Simulation summary

We ran HSE06 (VASP, on relaxed structures, arrangements: 3) on Mg migration along the O–Sn–O pathway (Sn substituted for Si⁴⁺) at the Si(110)/SiO2 interface (model B, around site 20, Si–O–Si angles of 138° and 142°) and found that its formation energy relative to the atom in crystalline Si is -5.95 eV.
When Pb hopping along Si⁰-Ge(for Si³⁺)-O at a Si(001)/SiO2 interface, model A (entry 1: Si-Si 2.39 Å, Si-O-Si 118°) at +2.5% strain is calculated with HSE06, the formation energy relative to the atom in crystalline Si is 2.61 eV and the energy change in the hop is -0.630 eV.